the reaction Hf(N(CH3)2)(NH2)(Cp)* + H* → Hf(NH2)(Cp)* + HN(CH3)2* on Hf/N-terminated HfN(100) was studied in rev-vdW-DF2 (remark: the saddle is only one stage's, and another may be higher; DFT didn't follow the whole path), where its breaking Hf-N bond distance at the TS equals 2.31 Å, its N-H bond length in the transition state (forming bond) equals 1.33 Å, its imaginary frequency of the transition state (magnitude, rigid slab) equals 1190 cm-1, its net adsorbate charge at the transition state from Bader analysis equals -0.60 e and its zero-point vibrational energy correction to the forward reaction barrier equals -0.09 eV.
Within RPBE on rescaled rev-vdW-DF2 geometries, Zr_Al in Al3Ti(110) (Al-terminated, top-plane site) (remark: the same calculation in rev-vdW-DF2 missed its lab check on pure metals) is found to have a ΔE_sub (Zr from Zr(s), Al to Al(s)) of 0.96 eV and a segregation energy ΔE_seg referenced to a like site 5.4 Å beneath the surface (negative values favour this site) of -0.22 eV.